1. amorphous SiO2 with 4.1 F per nm², reaction F* + BuSH → SBu* + HF (BuSH = butanethiol), 1.45 nm² cell: r²SCAN+rVV10 (remark: this method missed its lab check on barriers; one patch of a glass that a learned potential made; the slab has a lower form) activation energy from the adsorbed state 1.82 eV, apparent barrier (transition state vs. separated reactants) 1.17 eV
2. H-covered Si(001)-2×1, reaction SiHCl(g) + H* → SiH2Cl* (insertion in a surface bond) at a surface Si atom, 2.36 nm² cell: rev-vdW-DF2//r²SCAN+rVV10 (remark: not checked against measurements) activation barrier relative to the adsorbed state 0.19 eV, apparent activation energy (TS relative to the separated reactants) -0.62 eV, barrier for the reverse reaction 1.63 eV
3. hydrogenated a-Si containing 10 atomic percent hydrogen (represented by H$_{12}$Si$_{108}$), reaction Si-Si + HF → Si-F + H-Si of one molecule with one Si-Si bond, at one representative 2.36 Å bond, attacked Si coordinated to 4 Si, leaving Si coordinated to 4 Si at 88°, 102° and 111° to that bond: PBE0-D3(BJ) on r²SCAN+rVV10 geometries (remark: barely checked against measurements; a learned potential made the glass; probably about 0.2 eV too low, to judge by coupled cluster on molecules; the highest of 2 saddles) activation barrier ΔE‡ referenced to the molecule's most stable precursor state at the bond 1.16 eV
4. otherwise hydrogen-covered germanium (001)-(2×1) surface, reaction Ge2H6(g) → GeH3* + GeH3* (dissociative adsorption; GeH3 goes to the Ge atom and GeH3 to the Si atom) at the two atoms of one dimer (bare Ge and bare Si), lateral cell area of 2.56 nm²: HSE06-D3(BJ)//r²SCAN+rVV10 (remark: r2SCAN+rVV10 missed its lab check on barriers) activation barrier relative to the adsorbed state 0.86 eV, apparent activation energy (TS relative to the separated reactants) 0.07 eV, energetic span of the reaction path (largest rise from any state to a later one) 0.86 eV
5. Ge(100)-(2×1) with H-Ge-Ge-H surface dimers (one H per dimer atom), reaction Ge-H* + SiMe3(NMe2) → Ge-SiMe3* + HNMe2 (SiMe3(NMe2) = (dimethylamino)trimethylsilane), slab cell with a surface area of 1.28 nm²: HSE06-D3(BJ)//r²SCAN+rVV10 (remark: r2SCAN+rVV10 missed its lab check on barriers) activation energy from the adsorbed state 0.79 eV, apparent barrier (transition state vs. separated reactants) 0.19 eV
6. amorphous Ta$_{2}$O$_{5}$ with 4.7 OH nm⁻² after the reaction O-H* + MoF$_{6}$ → O-MoF$_{5}$* + HF, reaction MoF5* + H2 → MoHF4* + HF, slab cell with a surface area of 1.27 nm²: optB88-vdW//r²SCAN+rVV10 (remark: not checked against measurements; a lower path may exist; one patch of a glass that a learned potential made; the precursor's own reaction is doubtful; the slab has a lower form) activation energy from the adsorbed state 1.50 eV, apparent barrier (transition state vs. separated reactants) 1.41 eV
7. fluorinated (0001)-oriented alpha-phase Al$_{2}$O$_{3}$, fluorine areal density 15.3×10¹⁴ cm⁻², ligand transfer F* + HCl → Cl* + HF, which hands Cl to a top Al atom (originally bonded to 3 O and 3 F), A = 1.37 nm² per surface cell: rev-vdW-DF2//r²SCAN+rVV10 (remark: r2SCAN+rVV10 missed its lab check on barriers; a lower path may exist) activation barrier relative to the adsorbed state 3.32 eV, energy of the transition state relative to the isolated reactants 3.20 eV, reverse activation energy from the adsorbed products 2.20 eV, max_(i<j) (E$_{j}$ − E$_{i}$) along the reaction path, including desorption 3.32 eV
8. Cu2O(100) with 5.6 bridging OH per nm² (a model of copper's native oxide), carrying the product of O-H* + RuO4 → O-RuO3(OH)*, reaction RuO3(OH)* + H2 → RuHO3* + H2O, slab cell with a surface area of 1.43 nm²: r²SCAN+rVV10 (remark: not checked against measurements; a higher saddle may lie on the way; a lower path may exist; a spin crossing wasn't calculated; its electronic state is in doubt; the precursor's own reaction is doubtful) activation energy from the adsorbed state 1.28 eV, apparent barrier (transition state vs. separated reactants) 1.18 eV
9. β-Si3N4(0001) with 6.0 NH2 and 6.0 NH per nm², reaction N-H* + InMe3 → N-InMe2* + CH4 (first ligand exchange), 1.50 nm² cell: rev-vdW-DF2//r²SCAN+rVV10 (remark: r2SCAN+rVV10 missed its lab check on barriers) activation barrier relative to the adsorbed state 1.26 eV, apparent activation energy (TS relative to the separated reactants) 0.38 eV, reverse activation energy from the adsorbed products 1.29 eV
10. bare Mo(110), reaction ZnEt2 → C4H9Zn* + H* (by C-H scission; ZnEt2 = diethylzinc) at a full inhibitor layer of aniline (bound by aniline → C6H6N* + ½ H2; 2.6 per nm²), 1.54 nm² cell: optB88-vdW//r²SCAN+rVV10 (remark: not checked against measurements; its electronic state is in doubt; the inhibitors move aside, over an unknown barrier) activation energy from the adsorbed state 2.38 eV
11. model native oxide of W: a-WO$_{3}$, 4.1 OH nm⁻², reaction HfCp2Me2 → Hf(C5H5)2Me* + Me* (HfCp2Me2 = bis(cyclopentadienyl)dimethylhafnium), slab cell with a surface area of 1.46 nm²: optB88-vdW//r²SCAN+rVV10 (remark: r2SCAN+rVV10 missed its lab check on barriers; one patch of a glass that a learned potential made) activation energy from the adsorbed state 0.62 eV, apparent barrier (transition state vs. separated reactants) -0.49 eV
12. amorphous TiO$_{2}$ with 4.1 OH per 100 Å² of surface, reaction Mo(MeCp)(CO)2(NO) → Mo(CO)2(NO)* + MeCp* (Mo(MeCp)(CO)2(NO) = dicarbonyl(methylcyclopentadienyl)(nitrosyl)molybdenum), slab cell with a surface area of 1.46 nm²: rev-vdW-DF2//r²SCAN+rVV10 (remark: r2SCAN+rVV10 missed its lab check on barriers; a lower path may exist; one patch of a glass that a learned potential made; the saddle may be that of another motion) activation energy from the adsorbed state 1.78 eV, apparent barrier (transition state vs. separated reactants) 0.97 eV